{"compound": "Ba3La3AlGa2Si3", "space_group": "C2, #5", "method": "PBEsol", "remark": "without LO-TO splitting", "highest-frequency Γ mode without LO–TO splitting [cm^-1]": 333}
{"compound": "MgPt2In", "space_group": "Pmm2, #25", "method": "SCAN", "N(E) within ~0.2 eV of E_F [states/eV per atom]": 0.250, "⟨v_F⟩ [10⁵ m/s]": 11.09}
{"compound": "beta-cristobalite silicon(IV) oxide", "space_group": "I-42d, #122", "system": "[100] axis strained uniaxially by +3%", "method": "mBEEF", "calculated energy band gap [eV]": 6.16, "measured": "unstrained SiO2 (phase not stated): band gap = 9.0 eV (indirect)"}
{"compound": "NbSi2C3", "space_group": "P3m1", "method": "r2SCAN", "ΔH_f [eV per atom]": -0.07}
{"compound": "3R delafossite YCuO2", "system": "[11-20] axis strained uniaxially by -1%", "method": "HSE06", "calculated energy band gap [eV]": 3.89, "measured": "unstrained YCuO2 (phase not stated): optical gap = 3.5 eV"}
{"compound": "Al3PAs2", "space_group": "P6_3mc, #186", "system": "[1-100] axis strained uniaxially by -1%", "method": "PBEsol", "strain energy [meV atom⁻¹]": 0.786, "uniaxial stress (+ tensile, − compressive) [GPa]": -1.104}
{"compound": "In2Al2N3As", "space_group": "C2, #5", "system": "cell parameters taken from In2Al2N3P", "method": "HSE06", "calculated energy band gap [eV]": 0.97}
{"compound": "Sr4ZnIn", "space_group": "P4/mmm", "system": "+1.2% uniaxial strain along [001]", "method": "HSE06", "atomic volume [Å3/atom]": 40.3}
{"compound": "Rb2LiSb", "space_group": "F-43m, #216", "method": "r2SCAN", "atomic volume [Å3/atom]": 34.3}
{"compound": "Cs2Ba2AsSb", "space_group": "P4mm, #99", "system": "pressure: 0.5 GPa", "method": "HSE06", "calculated energy band gap [eV]": 1.57}
{"compound": "MoCu", "space_group": "Pmma, #51", "method": "PBEsol", "remark": "without LO-TO splitting", "highest-frequency Γ mode without LO–TO splitting [cm^-1]": 257}
{"compound": "gamma′-tetranickel nitride", "system": "-2.4% biaxial strain parallel to (001), zero out-of-plane strain", "method": "OFR2", "total magnetic moment per atom [Bohr magnetons per atom]": 0.24}